Computed values

| Crystal | Symmetry | Case | Functional | Remark | Result |
|---|---|---|---|---|---|
| Mo5Si3 | I4/mcm | Mo on Si's site, the 4a Si site | r2SCAN | - | relaxation volume in a 192-site supercell 7.4 Å3; d_min(defect–Si) 2.49 Å; Bader net charge of the molybdenum atom forming the defect -0.02 e |
| W (tungsten) | Im-3m | interstitial N atom, at the energy minimum of the migration path | RPBE | the same calculation in PBEsol missed its lab check | relaxation volume ΔV_rel 7.8 Å3 |